Computed values

an O vacancy with added F near the interface of Al2O3 on GaN(0001), 1.1 Å into the amorphous Al2O3 from interface 1, the Ga face, (0001), of GaN against Al2O3; HSE06 (remark: one site in one model; this method missed its lab check); isotropic hyperfine coupling constant A_iso of the 69Ga nucleus with the most spin density, charge state 0 3154.7 MHz